Calculated properties

When O at the Σ5 (001) twist grain boundary in bcc Mo (interstitial, 2.01 solute atoms per nm²) is calculated with PBEsol + Landauer transport (remark: the same calculation in r2SCAN missed its lab check on pure metals' clean boundaries; may not be converged), the ΔRA relative to the clean boundary is 0.27 fΩ m², the AR is 1.34 fΩ m², the mean reflection coefficient for electrons is 63.0 % and the Landauer conductance per unit cross-sectional area is 0.4713 ×10¹⁵ S/m².
When Ni at the Σ11 STGB (boundary plane (113), tilt axis [1-10]) in fcc Cu (occupying Cu lattice sites, 4.72 solutes per nm²) is calculated with PBEsol + Landauer transport (remark: the same calculation in r2SCAN missed its lab check on pure metals' clean boundaries; the solute hardly binds there; the solute's site lies off the boundary plane; may not be converged), the ΔRA relative to the clean boundary is 0.066 fΩ m², the AR is 0.131 fΩ m², the mean reflection coefficient for electrons is 13.0 % and the Landauer conductance per unit cross-sectional area is 0.9891 ×10¹⁵ S/m².
When interstitial N at the Σ3 (112)[1-10] symmetric tilt grain boundary in L12 Al3Sc (segregant areal density 0.61 nm^-2) is calculated with LAK + Landauer transport (remark: the same calculation in r2SCAN missed its lab check on pure metals' clean boundaries; may not be converged), the ΔRA relative to the clean boundary is 0.13 fΩ m², the AR is 1.91 fΩ m², the mean reflection coefficient for electrons is 51.7 % and the Landauer conductance per unit cross-sectional area is 0.2712 ×10¹⁵ S/m².
When the CsCl-type RuAl Σ3 (112)[1-10] symmetric tilt boundary with Ru replacing Al (segregant areal density 4.59 nm^-2) is calculated with LAK + Landauer transport (remark: the same calculation in r2SCAN missed its lab check on pure metals' clean boundaries; may not be converged), the ΔRA relative to the clean boundary is 2.22 fΩ m², the AR is 2.91 fΩ m², the mean reflection coefficient for electrons is 79.9 % and the Landauer conductance per unit cross-sectional area is 0.2742 ×10¹⁵ S/m².
When Cl substituting for Ni at the Σ5 (310)[001] symmetric tilt grain boundary in CsCl-type NiAl (1.29 solute atoms per nm²) is calculated with PBEsol + Landauer transport (remark: the same calculation in r2SCAN missed its lab check on pure metals' clean boundaries), the ΔRA relative to the clean boundary is 0.217 fΩ m², the AR is 0.773 fΩ m², the mean reflection coefficient for electrons is 43.7 % and the Landauer conductance per unit cross-sectional area is 0.5661 ×10¹⁵ S/m².
We ran r²SCAN + Landauer transport on Cu at the (10-13)[1-210] symmetric tilt grain boundary in hcp Ru (occupying Ru lattice sites, 4.5 solutes per nm²) (remark: this method missed its lab check on pure metals' clean boundaries; may not be converged) and found that its ΔRA relative to the clean boundary is 0.173 fΩ m², its AR is 0.492 fΩ m², its mean reflection coefficient for electrons is 46.4 % and its Landauer conductance per unit cross-sectional area is 0.9437 ×10¹⁵ S/m².
We ran LAK + Landauer transport on Ta at the Σ11 (113)[1-10] symmetric tilt grain boundary in fcc Rh (substituting for Rh, 1.19 solute atoms per nm²) (remark: the same calculation in r2SCAN missed its lab check on pure metals' clean boundaries; the solute hardly binds there; the solute's site lies off the boundary plane; may not be converged) and found that its ΔRA relative to the clean boundary is 0.047 fΩ m², its AR is 0.233 fΩ m², its mean reflection coefficient for electrons is 35.6 % and its Landauer conductance per unit cross-sectional area is 1.531 ×10¹⁵ S/m².
We ran PBEsol + SOC + Landauer transport on Co-decorated Σ3 (111)[1-10] STGB of BCC W (interstitial, 5.75 solute atoms/nm²) (remark: the same calculation in r2SCAN missed its lab check on pure metals' clean boundaries; may not be converged) and found that its ΔRA relative to the clean boundary is -0.21 fΩ m², its AR is 1.23 fΩ m², its mean reflection coefficient for electrons is 49.3 % and its Landauer conductance per unit cross-sectional area is 0.4013 ×10¹⁵ S/m².
We ran PBEsol + SOC + Landauer transport on C segregated at the fcc Ir Σ5 (210)[001] symmetric tilt GB (interstitial, 3.03 solute atoms/nm²) (remark: the same calculation in r2SCAN missed its lab check on pure metals' clean boundaries; may not be converged) and found that its ΔRA relative to the clean boundary is 0.057 fΩ m², its AR is 0.553 fΩ m², its mean reflection coefficient for electrons is 52.0 % and its Landauer conductance per unit cross-sectional area is 0.9394 ×10¹⁵ S/m².